Computed values

| compound | space group | case | method | remark | result |
|---|---|---|---|---|---|
| In1 N1 Ti3 | #12 | (010) surface, 8.3 Å thick film | r2SCAN+SOC | - | electronic DOS in a window of about ±0.2 eV centered on the Fermi energy 0.881 states/eV per atom |
| B2 Ir5 Mg2 Mn1 | #127 | palladium substitutional on iridium (Pd_Ir) (4-fold site), substitution level 1/20 | SevenNet-0 (machine-learned potential) | not the ground state | substitutional energy 0.02 eV |
| Pt5S3Se5Te2 | P3m1 | - | r2SCAN+D3(BJ) | - | heat of formation -0.42 eV/atom |
| ZrNi2Zn3 | P6/mmm | neutral Zr vacancy, 36-atom cell, from the pure elements | DFT-r2SCAN | - | formation energy E_f 4.36 eV |
| Ag2 Bi1 Sn1 Te4 | #10 | neutral tin vacancy defect (Vac_Sn), 32-atom simulation cell, with respect to the elemental phases | SG4 | doubtful: it includes the strain energy of another functional's geometry | formation energy E_f 1.61 eV |
| S3 Se1 Sn1 Zr1 | #156 | lead substitutional on tin (Pb_Sn) (site 1 of 2), substitution level 1/6 | MACE-MPA-0+D3(BJ) (machine-learned potential) | - | substitutional energy 1.44 eV |
| La4Ag3Sn | I4/mmm | (100) surface, 8.1 Å film | DFT-HSE06 | - | work function φ 3.09 eV |
| rutile lead(IV) oxide | - | (001) surface, 5.1 Å thick film | optPBE-vdW | - | ionisation energy 6.50 eV |